r2SCAN predicts that an In atom (bonded to 5 O; 3.78 Å from the defect) at an O vacancy (charge 0; the missing O was bonded to 3 In; nearest metals In at 1.6 Å, In at 1.9 Å, In at 2.1 Å, In at 3.6 Å and In at 3.6 Å) in a-InZnO (In:Zn = 5:1) (remark: not checked against measurements; a learned potential made the glass; with the core hole its sign may differ) has an initial-state In 1s binding-energy shift (relative to its element's mean in the defect-free film) of -0.01 eV and an initial-state In 1s binding-energy shift (relative to the same atom without the defect) of 0.02 eV. r2SCAN gives an In atom (bonded to 5 O; 2.48 Å from the defect) at interstitial H (charge -1; as a hydroxyl; nearest metals In at 2.5 Å, In at 2.5 Å, Zn at 2.5 Å, In at 2.8 Å and In at 3.0 Å) in amorphous In-Ga-Zn oxide (In:Ga:Zn = 4:1:1) (remark: not checked against measurements; a learned potential made the glass; metals trap two of the electrons, and in HSE06 such forms are almost never as stable as charge +1; includes a lasting rearrangement of the glass; without the cell's charged background, about 0.2 eV higher per unit of positive charge; with the core hole its sign may differ) an initial-state In 1s binding-energy shift (relative to its element's mean in the defect-free film) of -0.04 eV and an initial-state In 1s binding-energy shift (relative to the same atom without the defect) of 0.14 eV. r2SCAN gives an In atom (bonded to 6 O; 3.77 Å from the defect) at interstitial H (charge -1; as H on metal; nearest metals In at 1.7 Å, Ga at 2.6 Å, In at 2.8 Å, In at 3.0 Å and In at 3.4 Å) in a-InGaO (In:Ga = 2:1) (remark: not checked against measurements; a learned potential made the glass; usually not the lowest form at this charge; includes a lasting rearrangement of the glass; without the cell's charged background, about 0.2 eV higher per unit of positive charge; with the core hole its sign may differ) an initial-state In 1s binding-energy shift (relative to its element's mean in the defect-free film) of 0.13 eV and an initial-state In 1s binding-energy shift (relative to the same atom without the defect) of -0.23 eV. r2SCAN gives an In atom (bonded to 5 O; 3.73 Å from the defect) at an O vacancy holding one H (charge -1; as H on metal; the missing O was bonded to 3 In; nearest metals In at 1.8 Å, In at 2.1 Å, In at 2.7 Å, In at 3.5 Å and In at 3.6 Å) in amorphous In-Zn oxide (In:Zn = 2:1) (remark: not checked against measurements; a learned potential made the glass; it may ionize in a larger cell; metals trap two of the electrons, and in HSE06 such forms are almost never as stable as charge +1; without the cell's charged background, about 0.2 eV higher per unit of positive charge; with the core hole its sign may differ) an initial-state In 1s binding-energy shift (relative to its element's mean in the defect-free film) of 0.16 eV and an initial-state In 1s binding-energy shift (relative to the same atom without the defect) of -0.02 eV. r2SCAN gives an In atom (bonded to 6 O; 3.92 Å from the defect) at interstitial H (charge -1; as H on metal; nearest metals Zn at 1.8 Å, In at 1.8 Å, In at 2.7 Å, Zn at 3.3 Å and Zn at 3.3 Å) in amorphous In-Ga-Zn-O (In:Ga:Zn = 3:2:1) (remark: not checked against measurements; a learned potential made the glass; usually not the lowest form at this charge; without the cell's charged background, about 0.2 eV higher per unit of positive charge; with the core hole its sign may differ) an initial-state In 1s binding-energy shift (relative to its element's mean in the defect-free film) of -0.16 eV and an initial-state In 1s binding-energy shift (relative to the same atom without the defect) of -0.12 eV.